DFT results

wurtzite gallium nitride (space group #186), Al-Mg pair (Al_Ga–Mg_Ga), charge 0, spin 1/2, about C1 symmetry, nucleus: Ga with 4 N at 1.91 to 1.96 Å, 1.91 Å from the atom with the most spin, the higher in isotropic coupling's size of 2 such by DD-PBE0 on HSE06 geometries (remark: may not be the lowest state of this charge; not fully relaxed; the cell is far too small for this state; the isotropic part lacks core polarization) → isotropic ⁶⁹Ga hyperfine coupling a -30.5 MHz, axial ⁶⁹Ga hyperfine coupling b (A∥ = a + 2b) 0.64 MHz